Computed values

Mg₂Ga [P6̄2m], Cd_Mg (next to 6 Ga and 6 Mg), site fraction 1/24
functional: r2SCAN-L
density of states within about 0.4 eV of the Fermi level: 0.399 states/eV per atom

CoPtGeSi [Pmc2₁]
functional: r2SCAN+SOC
density of states within about 0.4 eV of the Fermi level: 0.241 states/eV per atom

SrCaMgAsSb (100) [Cmc2₁], thickness t = 9.0 Å
functional: r2SCAN meta-GGA
surface energy: 0.9 J/m2

Hf6NiTe2 [P31m], Se substituting for Te, 1 in 6
functional: optB88-vdW
density of states within about 0.4 eV of the Fermi level: 0.637 states/eV per atom

Pd2Au6Al [C2/m]
functional: PET-OMat-S (machine-learned potential)
volume: 17 Å³/atom

AcBr₂I (110) [Cmcm], thickness t = 8.9 Å
functional: HISS
ionization potential: 7.0 eV

Hf₅In₂, (100) slab, roughly 13 Å in thickness, a {211} face of the cubic parent, outermost hafnium substituted with scandium
functional: HSE06 hybrid DFT
density of states within about 0.2 eV of the Fermi level: 0.723 states/eV per atom

ScCoPdAl [F4̄3m]
functional: DFT (PBEsol)
density of states within about 0.4 eV of the Fermi level: 0.593 states/eV per atom
spin polarisation near the Fermi level: 2.85 %
largest spin moment on one atom: 0.622 μB